First-principles data

## decomposition of surface-bound SiF3N(CH3)2 to surface-bound N(CH3)2 and SiF3 on silicon-terminated Mo5Si3(110)
optB88-vdW//rev-vdW-DF2 results
remark: not checked against measurements
ΔrE for separately adsorbed species: -1.02 eV

## orthorhombic HfO2 (No. 29), O_i-Si_Hf complex, charge +1, spin 1/2, about C1 symmetry, nucleus: O with 3 Hf at 1.99 to 2.07 Å, 2.38 Å from the atom with the most spin
r2SCAN on HSE06 geometries results
remark: the electron may be partly the host's own; in a test radical the isotropic part was over 25% off the all-electron value
isotropic ¹⁷O HFCC: -10.6 MHz
anisotropic part b of the ¹⁷O hyperfine interaction (A∥ = a_iso + 2b): -8.36 MHz